First-principles data

| Compound | Space group | Case | Theory | Remark | Result |
|---|---|---|---|---|---|
| CrIr2Rh | I-4m2 | (100) surface, 3.8 Å film | r2SCAN+rVV10 | doubtful: it includes the strain energy of another functional's geometry | surface energy 3.0 J/m² |
| MoSi2 | - | (101) film, about 12 Å thick, with Ge for the outermost Si | r2SCAN | - | work function 5.0 eV |
| Cu4Ti3 | #139 | substitutional Cd impurity at the Ti site (10-fold site), 1 out of 15 | r2SCAN+rVV10 | - | density of states within about 0.4 eV of the Fermi level 0.492 states/eV per atom; spin polarisation near the Fermi level 1.11 %; net spin moment of the cell 0.916 μB; largest spin moment on one atom 0.192 μB |
| ReOF2 | #12 | two-dimensional structure, 1L | SevenNet-l3i5 (machine-learned potential) | doubtful: it includes the strain energy of another functional's geometry | formation energy -1.8 eV per atom |
| Zn5Cd3S2Te6 | #8 | neutral Cd vacancy (next to 4 Te), 32-atom cell, chemical potentials of the pure elements | PBEsol | doubtful | formation energy 1.7 eV |
| CrSrLiF6 | #149 | neutral Cr self-interstitial, 27 atoms per supercell | DD-RSH-CAM | doubtful | computed widest gap near the Fermi level 5.749 eV |
| beta-U2N3 | - | - | PBEsol | - | computed band gap 0.0 eV |
| AgMgSr2(110) slab | #123 | thickness t = 5.5 Å | r2SCAN | - | work function 2.4 eV |